First-principles data

HSE06 predicts that Cd on Ga's site next to Cd on Ga's site in wurtzite GaN (space group P63mc) (charge +1, spin 3/2, about C1 symmetry, nucleus: Cd with 4 N at 2.12 to 2.23 Å, part of the defect, 2.17 Å from the atom with the most spin) has a Voronoi spin population of the atom of 0.066 electrons, a PAW-sphere s spin population of the atom of -0.029 electrons, a p-projected spin magnetization within the atom's PAW sphere of 0.041 electrons, a d-projected spin magnetization within the atom's PAW sphere of 0.070 electrons and a f-orbital spin population in the atom's PAW sphere of 0.006 electrons.
LAK on r²SCAN geometries gives an O atom (bonded to 1 In and 3 Zn; 3.36 Å from the defect) at interstitial H (charge +1; as a hydroxyl; nearest metals Zn at 2.4 Å, Zn at 2.5 Å, Zn at 2.5 Å, Zn at 2.6 Å and In at 2.7 Å) in a-InZnO (In:Zn = 1:5) (remark: such values missed their lab check; a learned potential made the glass) a ¹⁷O quadrupolar coupling constant C_Q of 2.13 MHz.
r²SCAN on HSE06 geometries gives Bi on Y's site in cubic Y2O3 (space group Ia-3) (charge +1, spin 1/2, on the Y site with 6 O at a mean 2.28 Å, about S6 symmetry, nucleus: Bi with 6 O at 2.25 to 2.26 Å, part of the defect and with the most spin) (remark: this charge is never the stable one) a Voronoi spin population of the atom of 0.177 electrons.
HSE06 (partly with r²SCAN force constants) + T-matrix and Boltzmann transport gives the point defect As_{Te} in sphalerite zinc telluride (charge state -1, free-carrier scattering neglected, defect concentration 1 × 10²⁰ cm⁻³) (remark: the same calculation in r2SCAN missed its lab check on dopants that give free carriers) an average mass-only phonon-defect scattering rate at 0.5 THz of 0.015 ns⁻¹, an average mass-only phonon-defect scattering rate at 1 THz of 0.32 ns⁻¹, an average mass-only phonon-defect scattering rate at 1.5 THz of 3.0 ns⁻¹ and an average mass-only phonon-defect scattering rate at 2 THz of 7.9 ns⁻¹.
r2SCAN predicts that the point defect K_{Si} in palladium silicide (space group P-62m, No. 189) (energetically preferred site among the inequivalent ones) (remark: not checked against measurements) has a defect formation energy of dissolved K, chemical potentials fixed by bulk K and bulk Si of 3.35 eV.
r2SCAN predicts that B on Si's site next to vanadium (V, which isn't a vacancy) on Si's site in 4H-SiC (space group P63mc) (4H polytype, charge 0, on the Si site with 4 C at 1.89 to 1.90 Å and the Si site with 4 C at 1.88 to 1.89 Å) has a Bader atomic charge at a single C site (distance to defect centre: 1.1 Å) of -2.12 e, a Bader atomic charge at a single C site (distance to defect centre: 1.9 Å) of -2.57 e, a mean QTAIM charge q(C) of 2 atoms 2.5 Å from the centre of the defect of -2.35 e, a mean QTAIM charge q(Si) of 2 atoms 2.6 Å from the centre of the defect of 2.71 e, a mean QTAIM charge q(C) of 2 atoms 2.8 Å from the centre of the defect of -2.58 e and a Bader atomic charge at a single C site (distance to defect centre: 3.3 Å) of -2.37 e.
RPBE gives diffusion of the pair of substitutional S and a vacancy on Si sites along the Σ5 (210)[001] symmetric tilt grain boundary in fluorite NiSi2 (remark: not checked against measurements) a diffusion barrier along [001] of 1.42 eV, a diffusion barrier along [1-20] of 1.42 eV, an excess migration barrier over bulk for the easiest direction of 0.05 eV and a migration barrier in the easiest direction minus the bulk's, plus the segregation energy of -0.86 eV.
r²SCAN + transition-state theory with a kT/h prefactor predicts that a near-interface Ga dangling bond with three N back-bonds at HfO2/GaN(0001) (0.7 Å into the GaN from interface 1, the Ga face, (0001), of GaN against HfO2, total charge 0, reaction: Ga-H + HF → Ga-F + H2) (remark: one path at one site in one model; not checked against measurements) has a lg(k_f/s⁻¹), ZPE-corrected, at 125 °C of 4.2, a lg(k_f/s⁻¹), ZPE-corrected, at 400 °C of 8.0, a log10 k_r (s⁻¹, ZPE-corrected, T = 125 °C) of -2.4 and a log10 k_r (s⁻¹, ZPE-corrected, T = 400 °C) of 4.1.
rev-vdW-DF2//r²SCAN+rVV10 predicts that the reaction O-Zr(NEtMe)3* + H2O → O-Zr(NEtMe)2(OH)* + HNEtMe (co-reactant's ligand exchange; following O-H* + Zr(NEtMe)4 → O-Zr(NEtMe)3* + HNEtMe; the grafted Zr is bonded to one O and two OH of the surface) on hydroxylated Al2O3(0001) of the α phase, with 15.3 bridging OH groups per nm² (slab area 1.37 nm² per cell) (remark: not checked against measurements) has an E_ads before reaction (negative = bound) of -0.62 eV, an overall reaction energy ΔE (isolated reactants → isolated products) of -0.63 eV, a reaction energy from separated reactants to separated products at the most favorable site found of -0.73 eV, an E(adsorbed products before desorption) − E(separated reactants) of -0.65 eV and a volatile by-product desorption energy of 0.02 eV.
r²SCAN+rVV10 gives a Pca2_1 ZrO2 (100) slab in vacuum (6 cation layers) (polarization along c, H2O adsorbed on both sides, 3 per side per 26 Å² surface cell) (remark: this method missed its lab check; the bare film is only metastable) a mean H2O uptake energy per molecule, relative to the adsorbate-free film (negative if downhill) of -1.235 eV.
r²SCAN+rVV10 predicts that a gain peak (mostly the antisymmetric stretch of H bonded to Ge and Si) in the infrared difference spectrum (after less before, reacting groups only, field normal to the surface, 20 cm-1 line width) of the step Ge2H6(g) → Ge2H5* + H* (at neighbouring atoms of two dimers in one row (bare Si and bare Ge)) on pristine Si(001)(2×1) (supercell cross-section 2.4 nm²) (remark: not checked against measurements; the product may have lower forms) has an IR intensity gain per cell, expressed as a single line of equal peak height of 200 km/mol.
r2SCAN gives a free-standing 1.21 nm diameter [110] nanowire of OsAl (space group Pm-3m) (36 atoms per repeat, as Al18Os18) (remark: magnetic here, unlike the bulk, perhaps spuriously; functionals differ widely on its moments) a density of states at the Fermi level of 0.476 states/(eV atom).
HSE06 (relaxed in HSE06) gives Cl interstitial in amorphous In2O3 (site where it relaxes to chloride at q = -1, with Cl–In bonds of 2.46 and 2.93 Å, Fermi level at the CBM, referenced to ½Cl2) (remark: a learned potential made the glass; not checked against measurements; one site in one model; includes a lasting rearrangement of the glass) an E_form, charge state -1 of -0.05 eV.
r2SCAN gives the point defect Ir_{W} in tungsten trioxide (space group P2_1/c, No. 14) (remark: the spin is unsure) a local magnetic moment on the Ir atom in charge state +2, within its PAW sphere of 0.36 μ_B, a local magnetic moment on the Ir atom in charge state +1, within its PAW sphere of 0.83 μ_B, a local magnetic moment on the Ir atom in charge state 0, within its PAW sphere of 1.28 μ_B and a local magnetic moment on the Ir atom in charge state -1, within its PAW sphere of 0.93 μ_B.
HSE06 on r²SCAN geometries predicts that an In atom (bonded to 7 O; 2.80 Å from the defect) at interstitial H (charge +1; as a hydroxyl; nearest metals In at 2.3 Å, In at 2.5 Å, In at 2.8 Å, In at 2.8 Å and In at 2.8 Å) in a-InGaO (In:Ga = 2:1) (remark: such values missed their lab check, which had only other elements; a learned potential made the glass) has a ¹¹⁵In NQCC (C_Q) of 255 MHz.
r2SCAN predicts that a near-interface O vacancy complexed with 2 F atoms at a-Al2O3/β-Ga2O3(-201) (depth 1.1 Å in β-Ga2O3 (from interface 1)) (remark: one site in one model; includes a wider rearrangement of the stack; not checked against measurements) has a binding energy against dissociation into 2 free F atoms (positive = bound), with charge +2 conserved of 7.15 eV and a binding energy (positive if bound) relative to 2 free F atoms (Fermi level at the VBM of β-Ga2O3) of 7.15 eV.